Calculated properties

- Ru solute atom at the Σ3 (111) symmetric tilt grain boundary about [1-10] in fcc Cu, most stable site, solute coverage of 1 atom per 0.66 nm²: DFT-r2SCAN r_min(Ru–Cu) measured from the solute 2.55 Å, atoms-in-molecules (AIM) charge of the Ru solute atom -0.24 e, Voronoi volume of the Ru solute 11.8 Å^3
- Ru at the coincidence interface of Cu(111) with Ru(0001), most favourable solute site, one atom per 0.72 nm² of interface, 13:12 surface-cell matching, twisted by 16.1°, Ru lattice strained -2.7% and -2.7%: DFT-r2SCAN (remark: an idealized interface, with no sites tried inside the Ru) r_min(Ru–Cu) measured from the solute 2.48 Å, nearest Ru neighbour distance from the Ru solute 2.51 Å, atoms-in-molecules (AIM) charge of the Ru solute atom -0.16 e, on-site moment of the Ru solute by Hirshfeld population analysis 0.00 Bohr magnetons, Voronoi volume of the Ru solute 12.5 Å^3